Calculated properties

## (10-10) wurtzite AlN surface, 10.8 Å slab
r2SCAN+rVV10 results
calculated smallest direct gap: 3.224 eV
observed: bulk AlN (wurtzite, P63mc): band gap 6.28 eV (300 K)

## GeSiO<sub>4</sub> (P2<sub>1</sub>)
HSE06@PBE results
calculated smallest direct gap: 5.892 eV

## SnSi2Ge3 (P3m1), (11-20) surface, 8.1 Å film, hydrogen-capped
WC results
calculated smallest direct gap: 1.232 eV

## (11-20) CuPt-ordered InAlP<sub>2</sub> surface (R3m), 10.1 Å slab
DFT (PBEsol) results
calculated smallest direct gap: 1.391 eV
observed: Al0.5In0.5P (alloy, F-43m): smallest direct gap 2.61 eV (film, 6e+17 carriers per cm³, p-type cladding layer in laser structure, photoreflectance)

## α-quartz BeF2 (P3121), (0001) surface, 7.0 Å film
PBE0@PBE results
calculated smallest direct gap: 10.25 eV

## (1 0 0) monoclinic Ga<sub>2</sub>O<sub>3</sub> surface, 17.9 Å slab
HSE06@PBE results
calculated smallest direct gap: 3.960 eV
observed: bulk Ga2O3 (β, C2/m): smallest direct gap 4.9 eV (ARPES)

## (1 0 0) CdZn<sub>2</sub>S<sub>2</sub>Se surface (Imm2), 4.0 Å slab
DFT (PBE) results
calculated smallest direct gap: 2.293 eV

## (11-20) CuPt-ordered GaAlAs<sub>2</sub> surface, 6.0 Å slab
r2SCAN meta-GGA results
calculated smallest direct gap: 0.655 eV